First-principles data

Calculations on the displacement of one H$_2$O from aqueous [In(H$_2$O)$_6$]³⁺ by F⁻ to form [InF(H$_2$O)$_5$]²⁺ with PBE0-D3(BJ)/SMD//B3LYP-D4 with no outer waters (remark: the same calculation in ωB97M-V/SMD missed its lab check; the method's mean absolute error on like measurements is 8.8 log units) yield a log10 of the binding constant at 25 °C of 21.0.
With ωB97M-V/C-PCM//B3LYP-D4 with no outer waters, we obtain for C$_3$H$_4$N$_2$ binding to [Ru(C$_3$H$_4$N$_2$)(H$_2$O)$_5$]³⁺ in water (giving [Ru(C$_3$H$_4$N$_2$)$_2$(H$_2$O)$_4$]³⁺ + H$_2$O) (ligand, in any protonation state: imidazole) (remark: the same calculation in ωB97M-V/SMD missed its lab check) a log10 of the binding constant at 25 °C of 13.8.
Calculations on the ligand exchange [Sn(H$_2$O)$_5$]²⁺ + C$_3$H$_3$N$_2$⁻ ⇄ [Sn(C$_3$H$_4$N$_2$)(OH)(H$_2$O)]⁺ + 3 H$_2$O in aqueous medium (ligand, in any protonation state: imidazole) with r²SCAN-D4/SMD//B3LYP-D4 with 12 explicit outer waters (remark: the same calculation in ωB97M-V/SMD missed its lab check; the method's mean absolute error on like measurements is 1.9 log units) yield a log10 of the binding constant at 25 °C of 15.7.
Calculations on [Ru(H$_2$O)$_6$]³⁺(aq) + CN⁻(aq) ⇌ [Ru(CN)(H$_2$O)$_5$]²⁺(aq) + H$_2$O (ligand, in any protonation state: cyanide) with ωB97M-V/SMD//B3LYP-D4 with 12 explicit outer waters (remark: this method missed its lab check; the method's mean absolute error on like measurements is 1.8 log units) yield a log10 of the binding constant at 25 °C of 22.0 and a standard Gibbs energy of reaction at 25 °C of -125.3 kJ/mol.